DFT results

* α-cristobalite SiO2(101) with a single-silanol density of 4.9 nm⁻², reaction O-Ti(C5Me5)(OMe)2* + H2O → O-Ti(C5Me5)(OH)(OMe)* + MeOH (co-reactant's ligand exchange; following O-H* + Ti(C5Me5)(OMe)3 → O-Ti(C5Me5)(OMe)2* + MeOH; the grafted Ti is bonded to one O of the surface), A_cell = 1.63 nm²: r2SCAN+rVV10 (remark: so low a frequency is only rough) lower bound on the magnitude of the TS imaginary frequency 56 cm⁻¹